Simulation summary

Task: estimate the r2SCAN meta-GGA result for Sr3Cu2In3 in C2/m.
Answer: elastic constant (C11) 58.4 GPa, elastic constant (C12) 42.8 GPa, elastic constant (C13) 11.3 GPa, elastic constant (C22) 58.8 GPa, elastic constant (C23) 25.3 GPa and elastic constant (C33) 59.6 GPa

Task: estimate the r2SCAN meta-GGA result for CrFe6Al5 in Cmmm.
Answer: elastic constant (C44) 121 GPa, elastic constant (C55) 109 GPa and elastic constant (C66) 23.7 GPa